- manganese iron germanide MnFeGe (Pmmn), (001)-plane biaxial strain: +2.4%, cell clamped out of plane: optB88-vdW magnetization M 1.6 μB per atom
- Ag4Fe2SSe7Sn2 (Pm): PBEsol+SOC magnetization M 0.0 μB per atom
- SrFeAlSe4 (P4/nbm): PBEsol magnetization M 0.7 μB per atom
- intermetallic IrCoIn2 (P4/mmm): r2SCAN+SOC magnetization M 0.2 μB per atom